Crystal & Space group & Case & Method & Electron affinity (EA) [eV] \\
\hline
Ga$_{2}$NP & P3m1, #156 & (11-20) slab, thickness t = 3.5 Å & DFT-PBE & 3.1 \\
CdSbSe$_{3}$ & - & sheet & DFT-PBE & 4.8 \\
SeTeZn$_{2}$ & R3m, #160 & (11-20) slab, thickness t = 8.4 Å & DFT-PBE & 3.8 \\
cubic scandium nitride & - & (001) slab, thickness t = 8.9 Å & DFT-PBE & 3.5 \\